Computed values

## cubic BAs, Na replacing B (Na_B), relaxed off-site Na, interstitial–vacancy-like configuration, defect charge -2
DFT-PBEsol results
remark: from a small supercell, whose images affect the defect strongly; rough, as a distortion around the defect is nearly unstable
spring constant for stretching between sodium and each of the 3 closest boron atoms adjacent to it or to its initial position: 3.4 eV/Å²
spring constant for stretching between sodium and each of the 3 closest arsenic atoms adjacent to it or to its initial position: 8.4 eV/Å²
Na–As stretching force constant for the 4th to 6th nearest As among the neighbors of Na and of its initial site: 2.7 eV/Å²
k_stretch(Na–As) for the 7th closest As to Na among those adjacent to it or to its initial site: 0.1 eV/Å²